Relaxed structures from a DFT study of Ir at the coincidence interface of Mo(110) with Al-terminated α-Al2O3(0001)

They can include metastable forms and reference structures, such as a clean host or a free molecule. Learned potentials proposed many of the starting structures, and made any amorphous part.

A periodic cell (Al32IrMo69O48), relaxed in r2SCAN with the first 27 atoms held:
150
Lattice="6.3667 5.1451 0 -5.4572 7.7176 0 0.1768 0.0924 24.0714" pbc="T T T"
O 5.239 6.445 20.442
O 1.099 3.025 20.467
O 3.167 4.872 20.519
O 0.704 5.77 20.513
O -1.648 6.896 20.548
O 0.429 8.667 20.546
O -2.083 9.647 20.523
O 0.149 11.355 20.457
O -1.373 4.248 20.568
O 2.981 7.551 20.59
O -4.165 8.044 20.561
O 2.474 10.257 20.609
Al -0.515 2.808 21.089
Al 4.003 3.462 21.083
Al -3.272 6.664 21.111
Al 1.34 7.282 21.09
Mo -1.256 5.036 23.339
Mo 3.264 7.663 23.337
Mo 2.335 2.534 23.378
Mo 1.412 5.126 23.393
Mo -4.881 7.73 23.399
Mo 2.358 10.253 23.37
Mo 4.191 5.142 23.454
Mo -2.11 7.685 23.47
Mo -0.348 10.283 23.501
Mo 0.545 7.733 23.584
Mo -0.367 2.527 23.663
Mo 1.306 1.151 1.527
Mo 3.082 3.736 1.491
Mo -2.378 3.753 1.505
Mo 0.387 3.765 1.549
Mo -3.254 6.308 1.483
Mo -0.545 6.299 1.536
Mo 2.194 6.322 1.509
Mo 1.31 8.889 1.546
Mo 0.391 11.458 1.498
Mo 4.891 6.291 1.576
Mo -1.462 8.904 1.55
Mo -0.54 2.455 3.765
Mo 2.189 2.452 3.769
Mo -1.454 5.022 3.756
Mo 1.281 5.023 3.763
Mo 4.01 5.022 3.758
Mo -5.077 7.596 3.764
Mo -2.354 7.595 3.773
Mo 0.372 7.596 3.771
Mo 3.094 7.605 3.776
Mo -0.542 10.175 3.765
Mo 2.191 10.176 3.76
Mo 1.271 1.163 5.989
Mo -2.36 3.742 5.998
Mo 0.374 3.738 6.004
Mo 3.107 3.741 6.01
Mo -3.267 6.307 5.989
Mo -0.533 6.325 6.004
Mo 2.187 6.313 5.995
Mo 4.906 6.303 5.993
Mo -1.457 8.887 6.002
Mo 1.267 8.888 6.016
Mo 0.376 11.448 5.991
Mo -0.548 2.442 8.207
Mo 2.229 2.438 8.247
Mo -1.446 5.037 8.228
Mo 1.288 5.033 8.225
Mo 4 5.014 8.201
Mo -5.122 7.577 8.217
Mo -2.371 7.605 8.225
Mo 0.367 7.62 8.21
Mo 3.094 7.591 8.235
Mo 2.179 10.167 8.247
Mo -0.551 10.172 8.264
Mo 1.143 1.103 10.37
Mo -2.335 3.742 10.407
Mo 0.454 3.754 10.389
Mo -0.502 6.343 10.439
Mo 2.194 6.279 10.4
Mo -3.232 6.386 10.449
Mo 0.353 11.413 10.427
Mo 3.082 3.719 10.5
Mo 4.865 6.261 10.502
Mo 1.326 8.921 10.518
Ir -1.449 8.848 10.579
Mo 2.123 1.945 12.395
Mo -0.479 2.588 12.365
Mo -1.389 5.034 12.379
Mo 2.353 10.325 12.427
Al 2.974 7.675 12.852
Al 1.689 4.674 13.139
Al 6.069 5.098 13.141
Al -0.928 8.476 13.239
O 0.478 1.572 13.939
O 0.021 4.357 13.914
O 2.314 6.222 13.875
O 4.427 7.629 13.943
O 1.925 8.795 13.93
O 2.456 3.271 14.025
O -0.218 7.032 13.982
O -2.625 8.377 13.971
O 1.63 11.579 13.955
O 4.593 4.994 14.06
O -2.301 5.58 14.06
O -0.39 9.954 14.062
Al 4.079 3.498 14.912
Al -3.239 6.827 14.939
Al 1.274 7.362 14.959
Al -0.554 2.897 15.061
Al 3.791 6.198 15.244
Al 1.949 1.799 15.337
Al -0.844 5.689 15.277
Al 1.018 10.103 15.271
O 3.19 4.685 16.135
O 0.755 5.953 16.13
O -4.09 7.947 16.123
O 0.901 3.056 16.184
O -1.359 4.094 16.155
O 5.31 6.636 16.18
O -1.83 6.949 16.207
O 2.751 7.523 16.155
O 0.495 8.533 16.184
O -1.965 9.848 16.198
O 2.568 10.494 16.172
O 0.025 11.396 16.201
Al 1.621 4.597 17.048
Al 6.158 5.221 17.047
Al 3.417 9.086 17.038
Al -1.113 8.454 17.083
Al 4.101 3.475 17.547
Al -0.445 2.838 17.621
Al -3.18 6.682 17.576
Al 1.367 7.349 17.565
O 0.416 1.424 18.337
O 0.22 4.394 18.343
O 4.764 5.026 18.322
O 2.482 3.381 18.351
O -2.338 5.301 18.395
O 2.223 5.959 18.356
O -0.251 7.217 18.379
O 4.296 7.891 18.377
O -2.521 8.231 18.371
O 2.046 8.877 18.378
O -0.517 9.779 18.366
O 1.579 11.721 18.376
Al 1.913 1.763 19.394
Al -0.791 5.646 19.41
Al 3.762 6.284 19.381
Al 1.003 10.111 19.411
Al 1.652 4.523 19.627
Al 6.167 5.148 19.633
Al -1.102 8.386 19.674
Al 3.473 9.05 19.674

A periodic cell (Al32IrMo69O48), relaxed in r2SCAN with the first 27 atoms held:
150
Lattice="6.3667 5.1451 0 -5.4572 7.7176 0 0.1768 0.0924 24.0714" pbc="T T T"
O 5.239 6.445 20.442
O 1.099 3.025 20.467
O 3.167 4.872 20.519
O 0.704 5.77 20.513
O -1.648 6.896 20.548
O 0.429 8.667 20.546
O -2.083 9.647 20.523
O 0.149 11.355 20.457
O -1.373 4.248 20.568
O 2.981 7.551 20.59
O -4.165 8.044 20.561
O 2.474 10.257 20.609
Al -0.515 2.808 21.089
Al 4.003 3.462 21.083
Al -3.272 6.664 21.111
Al 1.34 7.282 21.09
Mo -1.256 5.036 23.339
Mo 3.264 7.663 23.337
Mo 2.335 2.534 23.378
Mo 1.412 5.126 23.393
Mo -4.881 7.73 23.399
Mo 2.358 10.253 23.37
Mo 4.191 5.142 23.454
Mo -2.11 7.685 23.47
Mo -0.348 10.283 23.501
Mo 0.545 7.733 23.584
Mo -0.367 2.527 23.663
Mo 1.311 1.153 1.523
Mo 3.087 3.74 1.49
Mo -2.376 3.756 1.501
Mo 0.391 3.767 1.546
Mo -3.25 6.313 1.482
Mo -0.54 6.3 1.535
Mo 2.198 6.323 1.506
Mo -1.456 8.908 1.548
Mo 1.314 8.891 1.542
Mo 0.395 11.461 1.496
Mo 4.897 6.293 1.575
Mo -0.531 2.46 3.759
Mo 2.198 2.455 3.768
Mo -1.445 5.029 3.752
Mo 1.293 5.027 3.758
Mo 4.018 5.023 3.755
Mo -5.07 7.6 3.764
Mo -2.348 7.6 3.767
Mo 0.38 7.602 3.766
Mo 3.103 7.609 3.771
Mo -0.533 10.18 3.76
Mo 2.198 10.182 3.759
Mo 1.286 1.172 5.986
Mo -2.345 3.749 5.982
Mo 0.38 3.747 5.986
Mo 3.122 3.754 6.002
Mo -3.257 6.318 5.991
Mo -0.522 6.326 5.99
Mo 2.204 6.316 5.985
Mo 4.924 6.312 5.991
Mo -1.44 8.889 6.001
Mo 1.281 8.887 6.004
Mo 0.378 11.458 6.001
Mo -0.537 2.46 8.22
Mo 2.228 2.473 8.221
Mo -1.43 5.039 8.226
Mo 1.285 5.039 8.184
Mo 3.993 5.04 8.217
Mo -5.106 7.603 8.217
Mo -2.34 7.597 8.222
Mo 0.413 7.601 8.204
Mo 3.124 7.6 8.198
Mo -0.521 10.172 8.242
Mo 2.201 10.167 8.228
Mo 1.239 1.136 10.358
Mo -2.356 3.716 10.406
Mo 0.494 3.827 10.397
Mo -3.248 6.343 10.418
Ir 2.236 6.323 10.415
Mo 0.393 11.471 10.437
Mo 3.148 3.678 10.492
Mo 4.94 6.281 10.508
Mo -0.518 6.362 10.469
Mo -1.429 8.885 10.471
Mo 1.3 8.919 10.506
Mo -0.474 2.594 12.348
Mo 2.152 2.008 12.391
Mo -1.427 5.034 12.378
Mo 2.292 10.278 12.416
Al 2.942 7.586 12.799
Al 1.661 4.678 13.143
Al 6.064 5.094 13.155
Al -0.933 8.46 13.293
O 0.454 1.569 13.936
O 0.001 4.359 13.917
O 2.306 6.195 13.895
O 4.411 7.618 13.908
O 1.918 8.756 13.89
O 2.448 3.284 14.048
O -0.218 7.019 14.017
O -2.64 8.387 13.986
O 1.621 11.564 13.96
O 4.585 4.987 14.063
O -2.303 5.581 14.063
O -0.393 9.949 14.086
Al 4.07 3.498 14.924
Al -3.247 6.825 14.935
Al -0.571 2.888 15.047
Al 1.28 7.358 14.966
Al 3.781 6.191 15.243
Al 1.939 1.798 15.337
Al -0.846 5.684 15.283
Al 1.007 10.111 15.291
O 3.188 4.684 16.149
O 0.753 5.951 16.145
O -4.099 7.942 16.124
O 0.888 3.053 16.182
O -1.367 4.086 16.153
O 5.299 6.633 16.177
O -1.837 6.947 16.212
O 2.749 7.522 16.154
O 0.496 8.534 16.188
O -1.974 9.847 16.206
O 2.564 10.487 16.172
O 0.019 11.398 16.212
Al 6.152 5.224 17.05
Al 3.413 9.082 17.039
Al 1.615 4.592 17.05
Al -1.117 8.453 17.085
Al -0.45 2.839 17.614
Al 4.095 3.476 17.553
Al -3.184 6.682 17.576
Al 1.363 7.344 17.568
O 0.411 1.424 18.335
O 0.216 4.392 18.345
O 4.761 5.026 18.327
O 2.478 3.379 18.354
O -2.341 5.3 18.395
O 2.221 5.958 18.361
O -0.254 7.217 18.381
O 4.293 7.89 18.377
O -2.524 8.23 18.373
O 2.044 8.874 18.38
O -0.52 9.779 18.369
O 1.577 11.72 18.378
Al 1.911 1.763 19.393
Al -0.793 5.645 19.409
Al 3.761 6.284 19.382
Al 1.002 10.111 19.41
Al 1.651 4.523 19.628
Al 6.167 5.148 19.633
Al -1.103 8.386 19.674
Al 3.473 9.05 19.673

A periodic cell (Al32IrMo69O48), relaxed in r2SCAN with the first 27 atoms held:
150
Lattice="6.3667 5.1451 0 -5.4572 7.7176 0 0.1768 0.0924 24.0714" pbc="T T T"
O 5.239 6.445 20.442
O 1.099 3.025 20.467
O 3.167 4.872 20.519
O 0.704 5.77 20.513
O -1.648 6.896 20.548
O 0.429 8.667 20.546
O -2.083 9.647 20.523
O 0.149 11.355 20.457
O -1.373 4.248 20.568
O 2.981 7.551 20.59
O -4.165 8.044 20.561
O 2.474 10.257 20.609
Al -0.515 2.808 21.089
Al 4.003 3.462 21.083
Al -3.272 6.664 21.111
Al 1.34 7.282 21.09
Mo -1.256 5.036 23.339
Mo 3.264 7.663 23.337
Mo 2.335 2.534 23.378
Mo 1.412 5.126 23.393
Mo -4.881 7.73 23.399
Mo 2.358 10.253 23.37
Mo 4.191 5.142 23.454
Mo -2.11 7.685 23.47
Mo -0.348 10.283 23.501
Mo 0.545 7.733 23.584
Mo -0.367 2.527 23.663
Mo 1.313 1.156 1.523
Mo 3.088 3.739 1.49
Mo -2.373 3.754 1.503
Mo 0.392 3.766 1.548
Mo -3.246 6.312 1.483
Mo -0.537 6.3 1.535
Mo 2.2 6.323 1.508
Mo -1.453 8.908 1.549
Mo 1.317 8.89 1.543
Mo 0.398 11.461 1.498
Mo 4.898 6.29 1.574
Mo -0.527 2.462 3.762
Mo 2.202 2.456 3.765
Mo -1.441 5.025 3.755
Mo 1.297 5.027 3.762
Mo 4.022 5.026 3.758
Mo -5.068 7.599 3.765
Mo -2.344 7.599 3.763
Mo 0.385 7.599 3.768
Mo 3.109 7.609 3.774
Mo -0.527 10.18 3.762
Mo 2.204 10.178 3.76
Mo 1.293 1.177 5.972
Mo -2.348 3.747 6.002
Mo 0.387 3.745 5.994
Mo 3.129 3.748 6.011
Mo -3.244 6.314 5.987
Mo -0.514 6.326 5.993
Mo 2.212 6.31 5.996
Mo 4.924 6.307 5.997
Mo -1.442 8.889 5.988
Mo 1.288 8.892 6.008
Mo 0.39 11.452 5.994
Mo -0.525 2.446 8.217
Mo 2.238 2.464 8.236
Mo -1.425 5.038 8.217
Mo 1.309 5.04 8.227
Mo 4.04 5.007 8.215
Mo -5.079 7.599 8.181
Mo -2.337 7.614 8.219
Mo 0.395 7.617 8.191
Mo 3.112 7.595 8.239
Mo 2.181 10.187 8.245
Mo -0.512 10.166 8.259
Mo 1.196 1.086 10.373
Mo -2.345 3.754 10.412
Mo 0.466 3.761 10.395
Mo 2.226 6.277 10.394
Mo -3.178 6.359 10.415
Mo -0.488 6.372 10.443
Mo 3.109 3.666 10.524
Mo 4.871 6.305 10.513
Mo -1.405 8.919 10.457
Mo 1.335 8.889 10.511
Ir 0.453 11.531 10.463
Mo 2.098 1.954 12.402
Mo -0.503 2.583 12.371
Mo -1.419 5.049 12.38
Mo 2.287 10.334 12.404
Al 2.953 7.685 12.853
Al 6.011 5.047 13.064
Al 1.665 4.67 13.153
Al -0.949 8.469 13.288
O 0.442 1.566 13.935
O -0.002 4.363 13.92
O 2.292 6.226 13.869
O 4.405 7.632 13.946
O 1.912 8.802 13.93
O 1.604 11.589 13.935
O 2.44 3.271 14.039
O 4.564 4.986 14.035
O -0.235 7.027 14.015
O -2.651 8.381 13.988
O -2.324 5.583 14.055
O -0.403 9.951 14.082
Al 4.063 3.5 14.916
Al -3.266 6.826 14.933
Al 1.266 7.361 14.967
Al -0.566 2.891 15.059
Al 3.782 6.197 15.234
Al 1.933 1.796 15.34
Al -0.856 5.687 15.284
Al 1.004 10.101 15.278
O 3.181 4.689 16.134
O 0.747 5.951 16.139
O -4.104 7.944 16.127
O 0.887 3.055 16.187
O -1.37 4.092 16.156
O 5.296 6.633 16.179
O -1.846 6.948 16.21
O 2.742 7.522 16.154
O 0.487 8.533 16.19
O -1.979 9.848 16.205
O 2.555 10.494 16.168
O 0.014 11.4 16.201
Al 1.614 4.596 17.049
Al 6.146 5.222 17.046
Al 3.407 9.085 17.036
Al -1.123 8.453 17.084
Al 4.095 3.473 17.549
Al -0.452 2.839 17.621
Al -3.188 6.684 17.575
Al 1.36 7.346 17.568
O 0.41 1.424 18.337
O 0.215 4.394 18.345
O 4.758 5.024 18.324
O 2.477 3.381 18.351
O -2.344 5.301 18.394
O 2.219 5.959 18.359
O -0.257 7.216 18.381
O 4.291 7.89 18.378
O -2.527 8.23 18.373
O 2.042 8.876 18.379
O -0.522 9.778 18.368
O 1.572 11.719 18.377
Al 1.911 1.763 19.394
Al -0.794 5.646 19.409
Al 3.76 6.284 19.381
Al 1.001 10.112 19.41
Al 1.65 4.523 19.627
Al 6.166 5.148 19.632
Al -1.104 8.386 19.674
Al 3.472 9.051 19.672

A periodic cell (Al32IrMo70O48), relaxed in r2SCAN with the first 27 atoms held:
151
Lattice="6.3667 5.1451 0 -5.4572 7.7176 0 0.1768 0.0924 24.0714" pbc="T T T"
O 5.239 6.445 20.442
O 1.099 3.025 20.467
O 3.167 4.872 20.519
O 0.704 5.77 20.513
O -1.648 6.896 20.548
O 0.429 8.667 20.546
O -2.083 9.647 20.523
O 0.149 11.355 20.457
O -1.373 4.248 20.568
O 2.981 7.551 20.59
O -4.165 8.044 20.561
O 2.474 10.257 20.609
Al -0.515 2.808 21.089
Al 4.003 3.462 21.083
Al -3.272 6.664 21.111
Al 1.34 7.282 21.09
Mo -1.256 5.036 23.339
Mo 3.264 7.663 23.337
Mo 2.335 2.534 23.378
Mo 1.412 5.126 23.393
Mo -4.881 7.73 23.399
Mo 2.358 10.253 23.37
Mo 4.191 5.142 23.454
Mo -2.11 7.685 23.47
Mo -0.348 10.283 23.501
Mo 0.545 7.733 23.584
Mo -0.367 2.527 23.663
Mo 1.316 1.164 1.507
Mo 3.092 3.747 1.473
Mo -2.369 3.762 1.486
Mo 0.396 3.778 1.53
Mo -3.243 6.32 1.469
Mo -0.535 6.308 1.521
Mo 2.203 6.332 1.491
Mo -1.45 8.918 1.534
Mo 1.32 8.9 1.526
Mo 0.401 11.469 1.481
Mo 4.9 6.298 1.562
Mo -0.52 2.474 3.733
Mo 2.208 2.474 3.736
Mo -1.438 5.04 3.725
Mo 1.305 5.039 3.73
Mo 4.027 5.041 3.727
Mo -5.061 7.616 3.735
Mo -2.339 7.613 3.738
Mo 0.39 7.614 3.736
Mo 3.111 7.626 3.745
Mo -0.522 10.195 3.728
Mo 2.208 10.191 3.728
Mo 1.294 1.196 5.941
Mo -3.23 6.336 5.948
Mo -0.496 6.338 5.944
Mo 2.218 6.337 5.944
Mo 4.927 6.343 5.948
Mo -1.429 8.913 5.944
Mo 0.401 11.476 5.942
Mo -2.333 3.765 5.952
Mo 0.395 3.775 5.955
Mo 3.136 3.773 5.964
Mo 1.297 8.912 5.968
Mo 4.043 5.062 8.15
Mo -2.322 7.611 8.128
Mo 0.406 7.632 8.136
Mo -5.062 7.655 8.119
Mo -0.512 2.501 8.17
Mo 2.251 2.504 8.16
Mo -1.423 5.051 8.181
Mo 1.324 5.07 8.177
Mo 3.119 7.623 8.189
Mo -0.502 10.199 8.187
Mo 2.206 10.193 8.178
Mo 1.278 1.189 10.326
Mo -0.499 6.342 10.348
Mo 2.222 6.339 10.349
Mo -1.469 8.815 10.315
Mo 0.519 11.629 10.305
Mo -2.363 3.783 10.401
Mo 0.518 3.802 10.374
Mo 3.163 3.776 10.423
Mo -3.225 6.385 10.405
Mo 4.939 6.375 10.427
Mo 1.312 8.924 10.448
Ir -0.517 10.308 12.081
Mo -0.494 2.637 12.345
Mo 2.12 2.009 12.429
Mo -1.363 5.042 12.358
Mo 2.349 10.389 12.47
Al 2.937 7.731 12.862
Al 6.034 5.076 13.127
Al 1.668 4.653 13.168
Al -1.041 8.338 13.425
O 0.455 1.566 13.894
O 2.294 6.226 13.868
O 4.402 7.627 13.942
O -0.003 4.368 13.959
O -2.372 5.597 13.999
O -2.698 8.355 14.043
O 1.873 8.801 13.983
O 1.579 11.572 14.029
O 2.431 3.276 14.121
O 4.573 4.977 14.086
O -0.233 6.962 14.057
O -0.46 9.906 14.185
Al 4.032 3.528 15.005
Al -3.283 6.803 14.986
Al 1.276 7.345 14.992
Al -0.572 2.888 15.056
Al 3.778 6.21 15.241
Al -0.851 5.656 15.303
Al 1.025 10.09 15.323
Al 1.927 1.796 15.379
O 0.875 3.05 16.206
O -1.384 4.086 16.153
O 3.181 4.707 16.172
O 0.748 5.944 16.162
O 5.301 6.629 16.178
O -1.846 6.93 16.216
O 2.742 7.517 16.172
O -4.109 7.942 16.16
O 0.477 8.522 16.208
O -1.987 9.843 16.245
O 2.566 10.486 16.199
O 0.009 11.384 16.24
Al 1.612 4.595 17.072
Al 6.14 5.22 17.066
Al -1.125 8.441 17.111
Al 3.413 9.073 17.061
Al -0.447 2.833 17.631
Al 4.1 3.466 17.599
Al -3.19 6.678 17.605
Al 1.358 7.34 17.587
O 0.408 1.419 18.346
O 4.757 5.025 18.338
O 2.473 3.379 18.364
O 0.211 4.391 18.352
O -2.342 5.295 18.404
O 2.217 5.957 18.373
O -0.261 7.211 18.388
O 4.292 7.888 18.379
O -2.528 8.223 18.384
O 2.041 8.87 18.387
O -0.52 9.768 18.386
O 1.569 11.713 18.39
Al 1.907 1.758 19.407
Al -0.794 5.643 19.42
Al 3.758 6.284 19.393
Al 1.003 10.107 19.425
Al 1.649 4.523 19.639
Al 6.165 5.147 19.644
Al -1.104 8.384 19.689
Al 3.473 9.05 19.684

A periodic cell (Al32IrMo69O48), relaxed in r2SCAN with the first 27 atoms held:
150
Lattice="6.3667 5.1451 0 -5.4572 7.7176 0 0.1768 0.0924 24.0714" pbc="T T T"
O 5.239 6.445 20.442
O 1.099 3.025 20.467
O 3.167 4.872 20.519
O 0.704 5.77 20.513
O -1.648 6.896 20.548
O 0.429 8.667 20.546
O -2.083 9.647 20.523
O 0.149 11.355 20.457
O -1.373 4.248 20.568
O 2.981 7.551 20.59
O -4.165 8.044 20.561
O 2.474 10.257 20.609
Al -0.515 2.808 21.089
Al 4.003 3.462 21.083
Al -3.272 6.664 21.111
Al 1.34 7.282 21.09
Mo -1.256 5.036 23.339
Mo 3.264 7.663 23.337
Mo 2.335 2.534 23.378
Mo 1.412 5.126 23.393
Mo -4.881 7.73 23.399
Mo 2.358 10.253 23.37
Mo 4.191 5.142 23.454
Mo -2.11 7.685 23.47
Mo -0.348 10.283 23.501
Mo 0.545 7.733 23.584
Mo -0.367 2.527 23.663
Mo 1.305 1.149 1.521
Mo 3.081 3.736 1.487
Mo -2.379 3.75 1.5
Mo 0.386 3.763 1.546
Mo -3.255 6.307 1.48
Mo -0.546 6.295 1.531
Mo 2.193 6.32 1.505
Mo -1.463 8.903 1.547
Mo 1.309 8.887 1.542
Mo 0.39 11.457 1.494
Mo 4.891 6.287 1.572
Mo -0.54 2.45 3.759
Mo 2.186 2.45 3.764
Mo -1.458 5.021 3.751
Mo 1.28 5.019 3.756
Mo 4.008 5.017 3.753
Mo -5.08 7.593 3.763
Mo -2.36 7.591 3.765
Mo 0.368 7.594 3.762
Mo 3.094 7.599 3.767
Mo -0.546 10.175 3.757
Mo 2.186 10.171 3.754
Mo 1.269 1.155 5.989
Mo -2.365 3.727 5.982
Mo 0.367 3.739 5.987
Mo 3.098 3.742 6.004
Mo -3.268 6.308 5.994
Mo -0.537 6.313 5.986
Mo 2.189 6.303 5.977
Mo 4.905 6.3 5.991
Mo -1.466 8.882 5.988
Mo 1.269 8.882 5.992
Mo 0.368 11.441 5.993
Mo 0.387 7.63 8.146
Mo -0.556 2.443 8.207
Mo 2.205 2.447 8.214
Mo -1.451 5.013 8.197
Mo 1.268 5.042 8.222
Mo 3.989 5.012 8.202
Mo -5.132 7.578 8.219
Mo -2.359 7.579 8.212
Mo 3.084 7.573 8.236
Mo -0.549 10.154 8.244
Mo 2.179 10.151 8.23
Mo 1.193 1.098 10.373
Mo -2.369 3.72 10.41
Mo 0.478 3.751 10.382
Mo -3.306 6.334 10.423
Mo 2.184 6.273 10.39
Ir -0.576 6.363 10.366
Mo 0.362 11.418 10.428
Mo 3.106 3.702 10.494
Mo 4.879 6.274 10.505
Mo -1.467 8.899 10.48
Mo 1.266 8.856 10.522
Mo -1.375 5.1 12.341
Mo 2.133 1.955 12.397
Mo -0.474 2.641 12.366
Mo 2.349 10.312 12.431
Al 2.981 7.685 12.864
Al 1.71 4.664 13.156
Al 6.065 5.132 13.151
Al -0.922 8.502 13.294
O 0.459 1.587 13.949
O 0.016 4.374 13.9
O 2.31 6.229 13.868
O 4.426 7.643 13.95
O 1.635 11.598 13.936
O 2.467 3.272 14.047
O -2.299 5.581 14.029
O -0.223 7.039 14.004
O -2.629 8.389 13.996
O 1.923 8.798 13.951
O 4.591 5.005 14.07
O -0.381 9.972 14.099
Al 4.083 3.513 14.931
Al -3.241 6.831 14.933
Al 1.276 7.364 14.968
Al -0.552 2.898 15.063
Al 1.952 1.805 15.345
Al -0.84 5.692 15.275
Al 3.794 6.208 15.254
Al 1.02 10.104 15.289
O -1.359 4.101 16.148
O 3.193 4.695 16.145
O 0.758 5.953 16.131
O -4.09 7.948 16.127
O 0.9 3.063 16.187
O 5.311 6.644 16.191
O -1.831 6.949 16.204
O 2.753 7.525 16.161
O 0.498 8.534 16.197
O -1.965 9.854 16.213
O 2.575 10.498 16.165
O 0.03 11.404 16.214
Al 3.422 9.09 17.04
Al 1.622 4.601 17.053
Al 6.16 5.226 17.054
Al -1.113 8.455 17.088
Al -0.442 2.839 17.624
Al 4.103 3.476 17.558
Al -3.181 6.686 17.575
Al 1.368 7.353 17.571
O 0.418 1.425 18.339
O 0.22 4.396 18.345
O 4.765 5.028 18.328
O 2.482 3.384 18.355
O -2.338 5.303 18.392
O 2.223 5.962 18.36
O -0.251 7.217 18.38
O 4.298 7.895 18.378
O -2.52 8.231 18.372
O 2.048 8.88 18.379
O -0.516 9.779 18.372
O 1.58 11.722 18.378
Al 1.914 1.763 19.396
Al -0.792 5.647 19.411
Al 3.762 6.285 19.384
Al 1.004 10.112 19.413
Al 1.651 4.523 19.63
Al 6.167 5.148 19.636
Al -1.102 8.386 19.676
Al 3.474 9.051 19.675

A periodic cell (Al32IrMo69O48), relaxed in r2SCAN with the first 27 atoms held:
150
Lattice="6.3667 5.1451 0 -5.4572 7.7176 0 0.1768 0.0924 24.0714" pbc="T T T"
O 5.239 6.445 20.442
O 1.099 3.025 20.467
O 3.167 4.872 20.519
O 0.704 5.77 20.513
O -1.648 6.896 20.548
O 0.429 8.667 20.546
O -2.083 9.647 20.523
O 0.149 11.355 20.457
O -1.373 4.248 20.568
O 2.981 7.551 20.59
O -4.165 8.044 20.561
O 2.474 10.257 20.609
Al -0.515 2.808 21.089
Al 4.003 3.462 21.083
Al -3.272 6.664 21.111
Al 1.34 7.282 21.09
Mo -1.256 5.036 23.339
Mo 3.264 7.663 23.337
Mo 2.335 2.534 23.378
Mo 1.412 5.126 23.393
Mo -4.881 7.73 23.399
Mo 2.358 10.253 23.37
Mo 4.191 5.142 23.454
Mo -2.11 7.685 23.47
Mo -0.348 10.283 23.501
Mo 0.545 7.733 23.584
Mo -0.367 2.527 23.663
Mo 1.308 1.157 1.523
Mo 3.084 3.743 1.489
Mo -2.374 3.759 1.502
Mo 0.39 3.772 1.546
Mo -3.251 6.315 1.481
Mo -0.543 6.305 1.534
Mo 2.196 6.327 1.508
Mo -1.459 8.912 1.548
Mo 1.313 8.893 1.541
Mo 0.392 11.462 1.496
Mo 4.893 6.295 1.574
Mo -0.536 2.469 3.762
Mo 2.192 2.463 3.767
Mo -1.45 5.035 3.755
Mo 1.284 5.038 3.758
Mo 4.012 5.035 3.754
Mo -5.074 7.608 3.761
Mo -2.352 7.607 3.767
Mo 0.374 7.609 3.769
Mo 3.099 7.619 3.772
Mo -0.533 10.187 3.755
Mo 2.198 10.186 3.759
Mo 1.276 1.183 5.981
Mo -2.348 3.754 6.001
Mo 0.375 3.76 6
Mo 3.116 3.767 5.984
Mo -3.258 6.328 5.992
Mo -0.537 6.344 6.004
Mo 2.193 6.328 5.986
Mo 4.916 6.323 5.987
Mo -1.459 8.906 6.004
Mo 1.278 8.901 6.004
Mo 0.376 11.456 5.982
Mo -0.522 2.459 8.224
Mo 2.222 2.481 8.24
Mo 4.01 5.038 8.192
Mo -1.441 5.059 8.232
Mo 1.294 5.064 8.216
Mo -5.127 7.591 8.172
Mo -2.384 7.638 8.238
Mo 0.378 7.64 8.195
Mo 3.108 7.613 8.231
Mo -0.531 10.193 8.24
Mo 2.197 10.187 8.236
Ir 1.157 1.162 10.341
Mo -2.321 3.739 10.404
Mo 0.485 3.832 10.398
Mo 2.203 6.316 10.386
Mo -0.526 6.412 10.438
Mo 0.417 11.506 10.411
Mo 3.142 3.732 10.494
Mo 4.861 6.286 10.501
Mo -3.234 6.405 10.476
Mo -1.415 8.946 10.47
Mo 1.328 8.938 10.508
Mo -0.449 2.596 12.337
Mo 2.187 1.927 12.395
Mo -1.379 5.045 12.377
Mo 2.387 10.342 12.427
Al 2.976 7.682 12.853
Al 1.691 4.664 13.137
Al 6.046 5.082 13.16
Al -0.902 8.461 13.276
O 0.465 1.54 13.923
O 0.027 4.342 13.911
O 2.314 6.214 13.872
O 4.437 7.625 13.922
O 1.918 8.785 13.936
O 2.468 3.246 14.008
O -0.217 7.01 14.013
O -2.621 8.378 13.982
O 1.63 11.575 13.962
O 4.575 4.979 14.068
O -2.302 5.573 14.061
O -0.387 9.944 14.09
Al 4.078 3.484 14.927
Al -3.243 6.813 14.949
Al -0.556 2.883 15.049
Al 1.282 7.351 14.967
Al 3.787 6.188 15.245
Al 1.945 1.785 15.34
Al -0.841 5.68 15.287
Al 1.023 10.091 15.277
O 3.185 4.674 16.137
O 0.759 5.943 16.139
O -4.091 7.938 16.127
O 0.9 3.046 16.174
O -1.357 4.082 16.152
O 5.308 6.627 16.176
O -1.832 6.941 16.213
O 2.756 7.513 16.157
O 0.499 8.523 16.194
O -1.971 9.839 16.204
O 2.571 10.486 16.176
O 0.025 11.389 16.21
Al 3.42 9.078 17.04
Al 1.62 4.588 17.052
Al 6.156 5.215 17.05
Al -1.112 8.448 17.088
Al -0.447 2.833 17.616
Al 4.101 3.47 17.554
Al -3.18 6.678 17.583
Al 1.366 7.343 17.57
O 0.415 1.421 18.335
O 0.22 4.388 18.342
O 4.763 5.023 18.324
O 2.481 3.377 18.352
O -2.336 5.296 18.396
O 2.223 5.955 18.359
O -0.252 7.212 18.382
O 4.296 7.888 18.376
O -2.521 8.228 18.374
O 2.047 8.872 18.38
O -0.517 9.775 18.369
O 1.578 11.718 18.379
Al 1.912 1.761 19.396
Al -0.791 5.644 19.412
Al 3.762 6.283 19.383
Al 1.003 10.109 19.413
Al 1.652 4.522 19.628
Al 6.167 5.148 19.635
Al -1.103 8.385 19.677
Al 3.473 9.05 19.675
